Simulation summary

HSE06 + SOC gives Ga for Si in plane 1 (site 3, with 1 Ti and 3 Si as neighbours) at a contact of amorphous Ti0.33Si0.67 on Si, sample 4 a segregation energy with respect to a bulk site of -1.20 eV and a change in electron Schottky barrier height of 0.140 eV.
r²SCAN (VASP, relaxed, force limit: 0.01) predicts that Ga for Si in plane 1 (site 1, with 1 Ge and 3 Si as neighbours) at a contact of amorphous Ti0.33(Si,Ge)0.67 on Si0.5Ge0.5, sample 3 has a segregation energy with respect to a bulk site of -0.26 eV, a change in electron Schottky barrier height of 0.357 eV and a volume increase due to the dopant of 0.930 Å³.
HSE06 + SOC predicts that Sn in a void of the film (site 1, with 4 Ti and 5 Si as neighbours) at a contact of amorphous Ti0.50Si0.50 on Si, sample 23 has a segregation energy with respect to a bulk site of -0.196 eV and a change in electron Schottky barrier height of -0.236 eV.
r²SCAN (our DFT code, unrelaxed) gives P for Si in plane 5 (site 8, with 4 Si as neighbours) at a contact of amorphous Ti0.50Si0.50 on Si, wide sample 1 a segregation energy with respect to a bulk site of -0.19 eV and a change in electron Schottky barrier height of -0.370 eV.